Calculated properties

According to BEEF-vdW, SnHf3Se6Te2 [Cm, No. 8] has an electronic density of states near the Fermi level (within about 0.4 eV) of 0.207 states/eV per atom.